Calculated properties

1. BN in No. 216, point defect Fe_{B}, charge -1, spin 2, about D2d symmetry, nucleus: B with 4 N at 1.50 to 1.59 Å, 2.6 Å from the atom with the most spin, mean of 8 alike: hybrid DFT (HSE06) (remark: in a test radical the isotropic part was over 25% off the all-electron value) A(¹¹B) principal value (smallest in magnitude) -0.38 MHz, ¹¹B principal hyperfine component A_2 (intermediate in magnitude) -0.60 MHz, ¹¹B hyperfine tensor eigenvalue of largest magnitude 3.32 MHz, core spin-polarisation contribution to the ¹¹B Fermi contact term 0.03 MHz
2. HfO2(-111) (monoclinic, clean surface), surface Hf atom (bonded to 6 O, and to F of the adsorbate; 1.1 Å below the adsorbate-free surface's top heavy atom; one of 3 alike) beside reacted TaF5 (split into F4Ta (on Hf and O) and F (on Hf)), adsorption density 0.76 nm⁻²: r²SCAN ΔSCF on r²SCAN+rVV10 geometries (remark: its lab check passed, but had no case like this; other products may be lower; less sure for a transition metal in a compound) Hf 4f7/2 chemical shift referenced to the substrate's own Hf 4f7/2 line 0.07 eV, ΔBE_initial(Hf 4f7/2) vs. substrate peak -0.10 eV, relaxation contribution to the Hf 4f7/2 chemical shift with respect to the substrate peak 0.17 eV
3. Rh(MeCp) adsorbed on Rh(100): rev-vdW-DF2 (remark: a ligand is bound by another atom than usual; an adsorbate's ring lies on the surface, and has nearly left its metal) adsorbate net charge from Bader charge analysis -0.18 e, ΔWF on adsorption, 1.16 nm² per adsorbate -1.06 eV, top harmonic vibrational frequency of the adsorbed species 3091 1/cm
4. reaction Si2Cl6* → 2 SiCl3* on Ni/Si-terminated NiSi(111) precovered with 1.9 (Cp) per nm², in-plane cell area 1.54 nm²: rev-vdW-DF2 (remark: this method missed its lab check on clean surfaces' barriers; the barrier may be too low, as DFT didn't follow the whole path; DFT didn't follow the whole path) TS energy vs. gas-phase reactant -0.10 eV
5. gas-phase dissociative electron attachment e⁻ + NbPhF4 → NbPhF3 + F⁻: PBE0-D3(BJ)//ωB97X-D3(BJ) (remark: not checked against measurements) E_th (thermochemical, 0 K) 2.02 eV
6. amorphous phase of In-Ga-Zn-O with 10:1:1 cation stoichiometry, O atom (bonded to 3 In; 3.27 Å from the defect) at interstitial H (charge -1; as H on metal; nearest metals Ga at 1.6 Å, In at 2.9 Å, In at 3.1 Å, Zn at 3.2 Å and In at 3.3 Å): HSE06 on r²SCAN geometries (remark: such values missed their lab check; a learned potential made the glass; the structure isn't a minimum in HSE06; usually not the lowest form at this charge) C_Q(¹⁷O) 6.07 MHz
7. (3 OH + H2O)/AlN(0001) with one adsorbate atop every surface Al, band of the Al-O stretch of OH bonded to Al (mixed with the motion of the slab's own bonds; the lower in wavenumber of 2 such; 8 modes per cell), in-plane cell area of 1.0 nm²: r²SCAN+rVV10 (remark: the slab has an unscreened polarization field; noisy force constants) min. harmonic freq. in the band 692 1/cm, harmonic vibrational frequency of the band's highest mode 739 1/cm
8. amorphous phase of In-Ga-Zn-O with 2:1:1 cation stoichiometry, O atom (bonded to 1 In, 1 Ga and 1 Zn; 3.86 Å from the defect) at an O vacancy (charge +2; the missing O was bonded to 1 In and 2 Ga; nearest metals Ga at 1.7 Å, Ga at 2.2 Å, In at 2.3 Å, Zn at 3.1 Å and In at 3.3 Å): HSE06 on r²SCAN geometries (remark: such values missed their lab check; a learned potential made the glass; includes a lasting rearrangement of the glass) C_Q(¹⁷O) 4.63 MHz
9. OZn, (Li_{Zn}–Li_{Zn}) defect complex, lowest-energy configuration for each charge state: DD-r²SCAN (remark: not checked against measurements) lowest of the three principal elastic dipole components, charge -1, Fermi level pinned to the VBM (positive = lattice dilation) -3.4 eV, P_2 (principal elastic dipole components ordered P_1 ≤ P_2 ≤ P_3, positive = expansive), q = -1, E_F = E_VBM -3.2 eV, P_1 in the -1 charge state for E_F = E_v (elastic dipole principal values ordered P_1 ≥ P_2 ≥ P_3, positive for dilatation of the crystal) -2.5 eV
10. wurtzite AlN with Be on 4.17% of the cation sites and Sn on 4.17% of the cation sites, stress-free, one quasi-random Al44Be2Sn2N48 cell, uniform polarization reversal through the layered hexagonal structure: DFT (r2SCAN) (remark: the same calculation in r2SCAN+rVV10 missed its lab check; real films switch at far lower fields) intrinsic E_c from the steepest slope of the path (forward) 31.2 MV/cm, theoretical intrinsic coercivity from the steepest slope of the polarization-reversal path, backward 31.7 MV/cm
11. polar Pca2₁ phase of Hf0.75Zr0.25O2 with 6.25 cat.% Ti, stress-free, single Hf23Zr7Ti2O64 special quasirandom structure, lowest-barrier path found without constraints for polarization reversal in 32 formula units: HSE06 on r²SCAN+rVV10 geometries (remark: not checked against measurements) ΔE_sw (switching barrier) 67.4 meV per formula unit
12. gas-phase ligand exchange Cu(acac)2 + Si2H6 → CuH(acac) + CH3C(O)CHC(CH3)OSiH2SiH3, acac: acetylacetonate: transition-state theory with Eckart tunneling on PBE0-D3(BJ)//ωB97X-D3(BJ) (remark: not checked against measurements; a lower saddle may exist) log₁₀[k_∞(100 °C)/(cm³ molec⁻¹ s⁻¹)] -26.1, log₁₀[k_∞(200 °C)/(cm³ molec⁻¹ s⁻¹)] -23.8, log₁₀[k_∞(300 °C)/(cm³ molec⁻¹ s⁻¹)] -22.2, log₁₀[k_∞(400 °C)/(cm³ molec⁻¹ s⁻¹)] -21.1
13. [Hf(C6H4NO2)(OH)(H2O)5]²⁺(aq), dodecahedral, singlet, ligand bound by 1 carboxyl O and 1 ring N; ligand, in any protonation state: picolinate: ωB97M-V/SMD//B3LYP-D4 with no outer waters HOMO eigenvalue -10.143 eV, lowest unoccupied MO energy (orbital may be spatially diffuse) -0.065 eV, ΔE_solv (continuum model) -963.9 kJ mol⁻¹, dipole moment (origin at the center of mass) 21.56 D
14. amorphous InGaZnO4 cooled from the melt at 3 K/ps, O atom (bonded to 1 In, 1 Ga and 2 Zn; 3.61 Å from the defect) at an O vacancy holding one H (charge -1; as H on metal; the missing O was bonded to 3 Ga; nearest metals Ga at 1.7 Å, Ga at 2.0 Å, Ga at 2.2 Å, Ga at 3.0 Å and Zn at 3.3 Å): DFT (r2SCAN) (remark: such values missed their lab check; a learned potential made the glass; metals trap two of the electrons, and in HSE06 such forms are almost never as stable as charge +1) C_Q(¹⁷O) -2.59 MHz, asymmetry parameter η of the electric field gradient tensor 0.25
15. gaseous MoCl5(OH), name: pentachloro(hydroxo)molybdenum: binary-encounter-Bethe (BEB) theory on G0W0 levels//ωB97X-D3(BJ) (remark: not checked against measurements) k_ion (Maxwellian electrons, k_BT = 2 eV) 4.8e-16 m³/s, k_ion (Maxwellian electrons, k_BT = 3 eV) 4.6e-15 m³/s, k_ion (Maxwellian electrons, k_BT = 5 eV) 3.2e-14 m³/s, k_ion (Maxwellian electrons, k_BT = 10 eV) 1.7e-13 m³/s
16. a single Cl adatom on bare TaC(100): r²SCAN+rVV10 (remark: this method missed its lab check on barriers) hopping diffusion barrier E_hop along the lowest-barrier direction 0.528 eV